First-principles data

Task: estimate the r2SCAN+rVV10 result for WS₂ (2H polytype, P63/mmc) containing 7.7×10²⁰ Fe atoms per cm³ on 4.17% of its W lattice sites (bulk layered crystal, neutral dopants (q = 0) in a periodic array, cell vectors fixed at the undoped r2SCAN+rVV10 lattice, site symmetry -6m2) (remark: not checked against measurements; another form is close in energy, and other methods may prefer it).
Answer: lattice strain perpendicular to c if the cell were freed 0.114 %, linear lattice strain per dopant density 0.01 Å³ and calculated change in the band gap from the dopants' lattice strain alone -0.013 eV